Ca5PtAg2 in Pbam by DFT-r2SCAN => formation energy -0.45 eV per atom
VNiPd in Pmmm by DFT-r2SCAN => formation energy -0.22 eV per atom